r2SCAN + transition-state theory with a kT/h prefactor predicts that a •N≡Si2Ga center near the Si₃N₄ interface with polar Al₀.₂₅Ga₀.₇₅N surfaces (1.4 Å into the amorphous Si3N4 from interface 1, the metal face, (0001), of Al0.25Ga0.75N against Si3N4, total charge 0, reaction: N• + H2 → N-H + H) (remark: one path at one site in one model; not checked against measurements) has a log10 of the zero-point-corrected forward rate per second (at 125 °C) of 6.2, a log10 of the zero-point-corrected forward rate per second (at 400 °C) of 9.2, a log10 of the zero-point-corrected reverse rate per second (at 125 °C) of 8.2 and a log10 of the zero-point-corrected reverse rate per second (at 400 °C) of 10.3.
RPBE//r2SCAN+rVV10 predicts that the reaction SiMe3(OMe) → SiMe3* + OMe* (SiMe3(OMe) = methoxytrimethylsilane) on bare TiN(100) (1.16 nm² cell) (remark: not checked against measurements; the path is probably at a poor site) has a reaction energy (from the separated reactants to the adsorbed products) of 1.23 eV.
harmonic transition-state theory on r2SCAN+rVV10//rev-vdW-DF2 predicts that the reaction MoOBr4* → MoOBr3* + Br* on Si-terminated hexagonal MoSi2(10-11) (remark: the same calculation in rev-vdW-DF2 missed its lab check on barriers; the surface itself rearranges) has a log10 of the forward rate constant in s⁻¹ (200 °C) of 10.7, a log10 of the forward rate constant in s⁻¹ (300 °C) of 11.1, a log10 of the forward rate constant in s⁻¹ (400 °C) of 11.3, a log10 of the backward rate constant in s⁻¹ (300 °C, per site at unit coverages) of 2.1 and a log10 of the reaction probability per collision from the gas (300 °C) of 0.0.
r²SCAN gives Mg [Im-3m] (r2SCAN structure) (remark: the lattice has imaginary phonons at 295 K in one or more functionals) a ballistic conductance per area (across the (001) plane) of 0.801 ×10¹⁵ S/m², a ballistic conductance per area (across the (110) plane) of 0.822 ×10¹⁵ S/m² and a ballistic conductance per area (across the (111) plane) of 0.832 ×10¹⁵ S/m².
r²SCAN gives interstitial N at the Σ5 (210)[001] symmetric tilt grain boundary in fluorite NiSi₂ (one solute per 1.30 nm² of boundary area) (remark: not checked against measurements) a segregation energy from an interstitial site in bulk NiSi2 (negative if bound) (most stable site) of -2.69 eV.
r²SCAN gives an In atom (bonded to 5 O; 2.77 Å from the defect) at an O vacancy (charge +2; the missing O was bonded to 3 In and 1 Zn; nearest metals Zn at 2.1 Å, In at 2.4 Å, In at 2.7 Å, In at 2.8 Å and Ga at 3.2 Å) in amorphous oxide with a metal composition of In:Ga:Zn = 4:1:1 (remark: not checked against measurements; a learned potential made the glass; includes a lasting rearrangement of the glass; without the cell's charged background, about 0.2 eV higher per unit of positive charge; with the core hole its sign may differ) an initial-state In 1s binding-energy shift (relative to its element's mean in the defect-free film) of 0.41 eV and an initial-state In 1s binding-energy shift (relative to the same atom without the defect) of 0.32 eV.
r²SCAN predicts that a Zn atom (bonded to 4 O; 3.50 Å from the defect) at an O vacancy holding one H (charge +1; as H on metal; the missing O was bonded to 2 In and 1 Zn; nearest metals Zn at 1.9 Å, In at 2.1 Å, In at 2.3 Å, Ga at 3.2 Å and Ga at 3.3 Å) in amorphous InGaZnO₄ cooled from the melt at 270 K/ps (remark: not checked against measurements; a learned potential made the glass; without the cell's charged background, about 0.2 eV higher per unit of positive charge; with the core hole its sign may differ) has an initial-state Zn 1s binding-energy shift (relative to its element's mean in the defect-free film) of 0.12 eV and an initial-state Zn 1s binding-energy shift (relative to the same atom without the defect) of 0.31 eV.
r2SCAN+rVV10 predicts that the reaction Si-H + HCl → Si-Cl + H2 of one molecule with one Si-H bond in hydrogenated amorphous silicon carbide (SiC:H) with 42% H (modelled as Si40C44H60) (at one 1.48 Å bond picked as typical, with the attacked Si bonded to H at 1.48, C at 1.85, C at 1.87 and C at 1.89 Å, and the leaving H to 1 Si, at the transition state) (remark: the glass is a bond-switching model) has an imaginary wavenumber with the rest of the glass held still of 358 cm-1, a distance from the attacked Si to the leaving H of 1.75 Å, a distance from the attacked Si to the molecule's Cl of 2.90 Å, a distance from the molecule's Cl to the transferred H of 1.82 Å and a distance from the leaving H to the transferred H of 0.82 Å.
LDA predicts that Ti-doped Pbcn HfO₂ (6.25 cat.% Ti) (on a (111) polar-phase template at +2% epitaxial strain, in its own energetically favored orientation, one Hf₃₀Ti₂O₆₄ quasirandom configuration) (remark: not checked against measurements) has a shortest edge of the pseudocubic cell of 4.938 Å, a middle edge of the pseudocubic cell of 5.103 Å and a longest edge of the pseudocubic cell of 5.464 Å.
PBEsol on rescaled r2SCAN geometries predicts that cleavage along the (110) plane of lead sulfide [No. 225] (interlayer spacing 2.11 Å at the cut, mixed Pb/S termination on both faces) (remark: not checked against measurements; may depend on the slab's thickness) has a relaxed work of separation (both faces together, in the 1×1 cell) of 0.923 J/m².
r2SCAN+rVV10 + harmonic transition-state theory on rescaled r2SCAN geometries and vibrations predicts that diffusion of interstitial fluorine in Mo₃Al [No. 223] (at 1 bar F₂, assuming a dilute solution and no compound formation) (remark: not checked against measurements) has a log10 of the permeability in atoms/(m s) (100 °C) of -1.8, a log10 of the permeability in atoms/(m s) (400 °C) of 7.0 and a log10 of the permeability in atoms/(m s) (800 °C) of 11.1.
harmonic transition-state theory on r2SCAN+rVV10//rev-vdW-DF2 predicts that the reaction Ni(tmeda)Cl* → NiCl* + tmeda* on Ni/Si-terminated NiSi(111) (tmeda: tetramethylethylenediamine) (remark: the same calculation in rev-vdW-DF2 missed its lab check on barriers) has a log10 of the forward rate constant in s⁻¹ (200 °C) of 7.2, a log10 of the forward rate constant in s⁻¹ (300 °C) of 8.4, a log10 of the forward rate constant in s⁻¹ (400 °C) of 9.2 and a log10 of the backward rate constant in s⁻¹ (300 °C, per site at unit coverages) of 6.6.